Calculated properties

Compound  System  Method  Remark  Result
the reaction CH2NHC* → CHNHC* + H* on Ru(10-11)  -  r²SCAN+rVV10//rev-vdW-DF2  the same calculation in rev-vdW-DF2 missed its lab check  activation barrier from the adsorbed reactant 0.35 eV
reaction Mo(CH2CHCH2)Cp(CO)2* → Mo(CH2CHCH)Cp(CO)2* + H* on Mo(110) precovered with 11.4 H per nm²  A = 1.75 nm²  rev-vdW-DF2  this method missed its lab check on clean surfaces' barriers; an adsorbed state may be short-lived  activation barrier from the adsorbed reactant 0.40 eV
elementary step CH3CHCH2* + * → CH2CHCH2* + H* on Rh(111)  -  r²SCAN+rVV10//rev-vdW-DF2  the same calculation in rev-vdW-DF2 missed its lab check; the slab's lower magnetic state isn't used  activation barrier from the adsorbed reactant 0.33 eV; energy of the transition state relative to the gas-phase reactant -1.21 eV